Simulation summary

Formula; Symmetry; Case; Theory; Remark; Result
Ag2CdSiTe3S; Cm; electrons; r²SCAN + spin-orbit coupling; The undoped crystal's own electrons and holes change the coefficient by 10 μV/K or more up to 10¹⁸ per cm³ at 900 K, and the second set's often at heavier doping and lower temperature too. Those values hang on the gap, and on giving electrons and holes the same relaxation time. r2SCAN usually makes a gap too narrow. HSE06 gives these bands a gap of 1.13 eV; "S at carrier concentration 1e+18 cm⁻³ and T = 300 K -245 μV/K; S at carrier concentration 1e+19 cm⁻³ and T = 300 K -92 μV/K; S at carrier concentration 1e+20 cm⁻³ and T = 300 K -48 μV/K"
SrAu2F8; I422; -; r2SCAN; -; "lattice vibrational free energy at 50 K 48 meV/atom; lattice vibrational free energy at 100 K 44 meV/atom; lattice vibrational free energy at 200 K 27 meV/atom; lattice vibrational free energy at 298 K 1 meV/atom; lattice vibrational free energy at 600 K -118 meV/atom; lattice vibrational free energy at 1000 K -332 meV/atom"
ZnSnSbAs; R3m; -; r²SCAN+rVV10; -; mean atomic volume 27.9 Å^3/atom
CaZn2Si2O7·H2O; Aea2; -; r2SCAN; -; constant-volume specific heat capacity at 298 K 0.676 kJ/(kg K)
NiAsO4; I41md; -; r²SCAN+U and HSE06; signs depend on the cell's orientation; "e15 -0.18 C/m²; e31 -0.80 C/m²; e33 1.74 C/m²"
ZnInGaTe2Se2; C2; -; r²SCAN+rVV10 and r²SCAN; -; second-order elastic constant C46 0.5 GPa
RbZn4(BO3)3; P2/c; -; r2SCAN; -; low-frequency dielectric constant 7.4
Cu2MnGeSe4; Pmn21; -; r2SCAN; -; "average phonon frequency 150 1/cm; Θ_D from the first moment of the phonon DOS 288 K; width of the largest phonon bandgap 27 1/cm; zero-point vibrational energy 27.9 meV/atom; constant-volume specific heat capacity at 298 K 0.332 kJ/(kg K)"
BaAl2(P2O7)2; P-1; -; r2SCAN; -; "√⟨u_a²⟩ of Ba at 298 K 0.123 Å; rms vibrational amplitude of Ba in the b direction at 298 K 0.080 Å; rms thermal displacement of Ba atoms parallel to c at 298 K 0.135 Å; √⟨u_a²⟩ of Al at 298 K 0.064 Å; rms vibrational amplitude of Al in the b direction at 298 K 0.062 Å; rms thermal displacement of Al atoms parallel to c at 298 K 0.067 Å"
Mg14CoMnO16; P4/mmm; at 600 K; r²SCAN+U; -; "cutoff frequency for 50% of the phonon heat transport in 100 nm grains 143 1/cm; cutoff frequency for 90% of the phonon heat transport in 100 nm grains 375 1/cm"
strontium iron titanium oxide Sr6FeTi3O14; P4mm; -; r²SCAN+U; -; mean atomic volume 12.8 Å^3/atom
intermetallic Nb2FePdSn2; I-42d; holes; r²SCAN + spin-orbit coupling; The undoped crystal's own electrons and holes change the coefficient by 10 μV/K or more up to 10¹⁹ per cm³ at 600 K and up to 10²⁰ at 900 K, and the second set's often at heavier doping and lower temperature too. Those values, of which some even have their sign reversed, hang on the gap, and on giving electrons and holes the same relaxation time. HSE06 gives these bands a gap of 0.81 eV; "S at carrier concentration 1e+18 cm⁻³ and T = 600 K 321 μV/K; S at carrier concentration 1e+19 cm⁻³ and T = 600 K 544 μV/K; S at carrier concentration 1e+20 cm⁻³ and T = 600 K 356 μV/K; S at carrier concentration 1e+21 cm⁻³ and T = 600 K 167 μV/K"
MgO; R-3m; at 300 K; r2SCAN; -; "50% quantile of the κ_L-weighted phonon frequency distribution 225 1/cm; 90% quantile of the κ_L-weighted phonon frequency distribution 382 1/cm"
Y2CH2; P-3m1; -; HSE06 + spin-orbit coupling; -; "intrinsic σ/τ at 300 K 13 ×10¹⁸ per Ω m s; intrinsic σ/τ at 600 K 15 ×10¹⁸ per Ω m s; intrinsic σ/τ at 900 K 18 ×10¹⁸ per Ω m s"
Sc2AsS; R-3m; -; r2SCAN; -; "plasma frequency 4.9 eV; rms Fermi velocity 0.69 ×10⁶ m/s; ħω_ln 23 meV; ħω̄_2 26 meV; electron-phonon coupling constant λ times mean square phonon energy 210 meV²; phonon energy at which the cumulative electron-phonon coupling λ(ω) reaches half its total 25 meV"
BaCO3; R3m; electrons; r²SCAN + spin-orbit coupling; -; "S at carrier concentration 1e+18 cm⁻³ and T = 300 K -553 μV/K; S at carrier concentration 1e+19 cm⁻³ and T = 300 K -356 μV/K; S at carrier concentration 1e+20 cm⁻³ and T = 300 K -170 μV/K; S at carrier concentration 1e+21 cm⁻³ and T = 300 K -46 μV/K"
Mg3Si4O10(OH)2; P-1; electrons; r²SCAN + spin-orbit coupling; -; "S at carrier concentration 1e+18 cm⁻³ and T = 900 K -546 μV/K; S at carrier concentration 1e+19 cm⁻³ and T = 900 K -350 μV/K; S at carrier concentration 1e+20 cm⁻³ and T = 900 K -166 μV/K"
TaFeRu2; Fm-3m; -; PBEsol; -; "current-weighted electron mean free path at 300 K 12 nm; spin polarisation of the current towards the majority spin 29 %"
Pt2SnSi2; P63/mmc; -; r2SCAN; -; phonon energy at which the cumulative resistivity at 77 K reaches 50% of its total 9.2 meV
BaMg2V2O8; I41/acd; -; r2SCAN; -; "lattice vibrational free energy at 50 K 73 meV/atom; lattice vibrational free energy at 100 K 72 meV/atom; lattice vibrational free energy at 200 K 63 meV/atom; lattice vibrational free energy at 298 K 48 meV/atom; lattice vibrational free energy at 600 K -34 meV/atom; lattice vibrational free energy at 1000 K -198 meV/atom"
ErFeO3 orthoferrite; -; evaluated at temperature T = 600 K; r²SCAN+U; -; "grain-interior phonon thermal conductivity parallel to a at 100 nm grain size 2.2 W m-1 K-1; grain-interior phonon thermal conductivity parallel to b at 100 nm grain size 2.2 W m-1 K-1; κ_L ∥ c (within one 100 nm grain) 2.2 W m-1 K-1"
ScTaSi2O8; I-4m2; -; r2SCAN; -; "rms thermal displacement of Sc atoms parallel to c at 298 K 0.058 Å; root-mean-square displacement of scandium perpendicular to the c axis at 298 K 0.057 Å; rms thermal displacement of Ta atoms parallel to c at 298 K 0.045 Å; root-mean-square displacement of tantalum perpendicular to the c axis at 298 K 0.048 Å; rms thermal displacement of Si atoms parallel to c at 298 K 0.046 Å; root-mean-square displacement of silicon perpendicular to the c axis at 298 K 0.056 Å"
1T-CoTe2; -; -; PBEsol + spin-orbit coupling; -; bulk resistivity at room temperature 25.0 micro-ohm cm
M'-LuTaO4; P2/c; electrons; r²SCAN + spin-orbit coupling; -; "S at carrier concentration 1e+18 cm⁻³ and T = 900 K -798 μV/K; S at carrier concentration 1e+19 cm⁻³ and T = 900 K -599 μV/K; S at carrier concentration 1e+20 cm⁻³ and T = 900 K -401 μV/K; S at carrier concentration 1e+21 cm⁻³ and T = 900 K -208 μV/K"
TiIrZnAl; F-43m; electrons; r²SCAN + spin-orbit coupling; The undoped crystal's own electrons and holes change the coefficient by 10 μV/K or more up to 10¹⁹ per cm³ at 600 K and up to 10²⁰ at 900 K, and the second set's often at heavier doping and lower temperature too. Those values, of which some even have their sign reversed, hang on the gap, and on giving electrons and holes the same relaxation time. HSE06 gives these bands a gap of 0.71 eV; "max. power factor/τ (T = 300 K) 18 ×10¹⁰ W/(m K² s); max. power factor/τ (T = 600 K) 53 ×10¹⁰ W/(m K² s); max. power factor/τ (T = 900 K) 85 ×10¹⁰ W/(m K² s)"
vanadium bromide VBr3; P-1; -; r²SCAN+U+rVV10; -; "√⟨u_a²⟩ of V at 298 K 0.107 Å; rms vibrational amplitude of V in the b direction at 298 K 0.107 Å; rms thermal displacement of V atoms parallel to c at 298 K 0.127 Å; √⟨u_a²⟩ of Br at 298 K 0.127 Å; rms vibrational amplitude of Br in the b direction at 298 K 0.127 Å; rms thermal displacement of Br atoms parallel to c at 298 K 0.136 Å"
strontium molybdenum oxide Sr3MoO6; P21/c; holes; r²SCAN + spin-orbit coupling; The holes are so heavy that they may hop rather than move in bands, which the calculation assumes; "S at carrier concentration 1e+18 cm⁻³ and T = 600 K 815 μV/K; S at carrier concentration 1e+19 cm⁻³ and T = 600 K 616 μV/K; S at carrier concentration 1e+20 cm⁻³ and T = 600 K 418 μV/K; S at carrier concentration 1e+21 cm⁻³ and T = 600 K 217 μV/K"
PO2F; P212121; -; r²SCAN+rVV10 and r²SCAN; -; "longitudinal piezoelectric e constant maximised over direction 0.07 C/m²; max. longitudinal piezo coefficient d 1.4 pC/N; abs(d_h) 0.0 pC/N; largest longitudinal piezoelectric voltage constant 35.3 mV m/N; maximum thickness-mode electromechanical coupling coefficient k_t² 0.3 %; max. e31,f (clamped film) 0.15 C/m²"
sodium indium selenide NaInSe2; R-3m; electrons; r²SCAN + spin-orbit coupling; -; "S at carrier concentration 1e+18 cm⁻³ and T = 300 K -467 μV/K; S at carrier concentration 1e+19 cm⁻³ and T = 300 K -272 μV/K; S at carrier concentration 1e+20 cm⁻³ and T = 300 K -105 μV/K; S at carrier concentration 1e+21 cm⁻³ and T = 300 K -29 μV/K"
Sr2BiNbO6; Pn-3; -; r2SCAN; has imaginary modes; "most negative phonon frequency -114 1/cm; max. phonon frequency 754 1/cm"
orthorhombic SrIrO3; -; -; r2SCAN; -; "modulus of the Ir atomic spin moment with SO coupling 0.00 Bohr magnetons; total spin moment M_spin with spin–orbit coupling (SOC) 0.00 μB per formula unit"
silver magnesium tungsten oxide AgMg2WO6; P1; evaluated at temperature T = 600 K; r2SCAN; -; "size of cubic forces relative to harmonic forces in per cent for classical thermal motion 24; four-phonon scattering as a percentage of all scattering of heat-carrying phonons 15; tunnelling contribution as a percentage of thermal conductivity 28"